{"compound": "NiSiP2", "space_group": "No. 156", "system": "(11-20) slab, 6.9 Å thick film", "method": "HSE03", "work function [eV]": 5.45}
{"compound": "La3In2Ge", "system": "thin (10-10)-oriented layer, ca. 9 Å thick, in the ordered crystal's own setting, outermost In sites occupied by Ga", "method": "AM05", "work function [eV]": 2.32}